Crystal  Space group  System  Functional  Computed smallest direct gap [eV]
B2AsSb  P-4m2  +4.5% shear strain between [100] and [001]  WC  0.764
CsZnSb  P-6m2  -  HSE06  1.111